TPSS predicts that TiCuB (P-3m1) (remark: doubtful: it includes the strain energy of another functional's geometry) has a formation enthalpy of -0.4 eV per atom.

LDA predicts that COSe (R3m) has a B_0 of 12 GPa.

r²SCAN+D3(BJ) predicts that CN2OSe2 (P2_12_12_1) has a volume of 18 Å3/atom.

rev-vdW-DF2 gives GaCl3 (P-1) (at 2 GPa) an optical absorption threshold at 10 per micron of 4.363 eV, a reflectivity at 589 nm of 11.82 %, a 589 nm refractive index of 2.048, a k at 589 nm of 0.000, a 193 nm refractive index of 2.611 and a k at 193 nm of 0.524.

rVV10 predicts that MgCrFe2B4 (Pmmm) has a DOS within ~0.2 eV of E_F of 0.396 states/eV per atom, a DOS spin polarization near E_F of 2.67 % and a largest on-site spin moment of 1.139 μB.

LDA predicts that Tl4HClBr2 (P2/m) (remark: doubtful) has a m_e* of 0.21 m0.

GGA-PBEsol predicts that PbBiSbB2O7 (R3) has a hole effective mass (harmonic mean over directions) of 0.649 m0.

LDA predicts that ZrSi4C3Ge2 (Imm2) has a DOS within ~0.2 eV of E_F of 0.265 states/eV per atom.

rev-vdW-DF2 predicts that ZrTi3Se12 (Cm) (-0.5% uniaxial strain along [100]) has a DOS within ~0.4 eV of E_F of 0.240 states/eV per atom, a total energy per atom referenced to zero strain of 0.207 meV/atom and an applied uniaxial stress (σ > 0 for tension) of -0.548 GPa.

MACE-MPA-0 (machine-learned potential) gives MnFe6Ge6 (Immm) a B_0 of 126 GPa.

GGA-PBEsol gives PdPbS (Pca2_1) (fixed PdSnS cell) a θ_D from the mean sound velocity of 250.5 K.

rev-vdW-DF2 predicts that MgPd5Al4 (P4/mmm) has a DOS within ~0.2 eV of E_F of 0.337 states/eV per atom.

rev-vdW-DF2 predicts that TiSHCl (R3m) has a formation enthalpy of -1.3 eV per atom.

LDA gives K2FeSe2 (Ibam) a computed bandgap of 0.3 eV.

MACE-MPA-0 (machine-learned potential) gives Ga7P4As3 (R3m) a B_0 of 75 GPa.

rSCAN predicts that Ba3GeTe4 (P4/mmm) has a formation enthalpy of -1.4 eV per atom.

Experiment gives SiO2 (amorphous) an electron mass of 0.5 m_e (film, tunnelling effective mass, thermally grown thin oxide, Fowler-Nordheim tunnelling). GGA-PBEsol predicts that high quartz (SiO2) (uniaxially strained by +1.6% along [0001]) has a m_e* of 0.53 m0.

Experimentally, Ta0.5Nb0.5W0.5Mo0.5 (bcc, Im-3m) has a density of 13.75 g/cm³ (as-cast, near-equiatomic). r²SCAN predicts that ordered Ta0.5Nb0.5W0.5Mo0.5 (Cmmm) has a ρ of 13.71 g/cm^3 and a mean nearest-neighbour distance of 2.789 angstrom.

HSE gives Na4SeO5 (I4) a ρ of 3.349 g/cm^3, a mean nearest-neighbour distance of 1.957 angstrom, a lattice parameter a of 7.131 angstrom, a unit-cell parameter c of 4.895 angstrom and a mean bond length between the Se site and its 5 nearest neighbours of 1.750 angstrom.

rMS-RPBEl predicts that Pt2Ni3TiAl6 (Amm2) (ε = +2.25% along [100], all other strain components zero) (remark: doubtful: the average over energy may be far from the value at the Fermi level itself, and can even change the other way) has a DOS within ~0.4 eV of E_F of 0.456 states/eV per atom.

vdW-DF-cx predicts that NaHCl2 (Pnnm) (remark: doubtful) has a hole effective mass (harmonic mean over directions) of 1.374 m0.

MACE-MPA-0 (machine-learned potential) predicts that Mn5Ga2Ge (I-4m2) ((001) in-plane biaxial strain of +2%, no out-of-plane cell relaxation) (remark: not the ground state) has a total energy per atom referenced to zero strain of 8.139 meV/atom and a mean in-plane stress (negative in compression) of 4.762 GPa.

PET-OMat-S (machine-learned potential) gives Ru3Cu2Si5 (R-3m) a C11 of 210.7 GPa, a C12 of 178.9 GPa, a C13 of 153.3 GPa, a C33 of 253.2 GPa and a C44 of -20.59 GPa.

LDA gives TiGeO4 (Cmmm) a computed lowest direct band-gap energy E_dir of 1.218 eV.

HSE gives NbRu5CoAl5 (I-4m2) (at 3 GPa) a computed bandgap of 0.0 eV.

GGA-PBEsol gives HfTa2W8 (C2/m) (uniaxially strained by -0.75% along [001]) a volume of 16 Å3/atom.

GGA-PBEsol gives Fe3CoNi2 (C2/m) (remark: without LO-TO splitting) a highest optical phonon frequency at Γ of 310 cm⁻¹.

RPA@r²SCAN predicts that ScTeCl (Pmmn) has a formation enthalpy of -1.8 eV per atom.

GGA-PBEsol gives VFeCo6 (P-6m2) (remark: doubtful; without LO-TO splitting) a highest optical phonon frequency at Γ of 306 cm⁻¹.

SOGGA gives ZrRh (Cmmm) a DOS within ~0.2 eV of E_F of 0.903 states/eV per atom and a Fermi velocity averaged over the Fermi surface of 4.660 10⁵ m/s.

LDA predicts that Ni4Sn3Sb (C2/c) has a DOS within ~0.4 eV of E_F of 0.490 states/eV per atom.

HSE06+D3(BJ) predicts that C18H14O2Se2 (P-1) (biaxial ε_∥ = +0.75%, (010) plane) has a computed bandgap of 1.2 eV.